DFT results

Task: estimate the HSE06 on r2SCAN geometries result for an O atom (bonded to 3 In and 1 Zn; 3.40 Å from the defect) at interstitial H (charge -1; as H on metal; nearest metals In at 1.8 Å, Zn at 2.0 Å, Zn at 2.5 Å, Ga at 3.2 Å and Zn at 3.2 Å) in a-InGaZnO4 (cooling rate 270 K/ps) (remark: such values missed their lab check; a learned potential made the glass; usually not the lowest form at this charge; includes a lasting rearrangement of the glass).
Answer: ¹⁷O QCC (C_Q) 3.02 MHz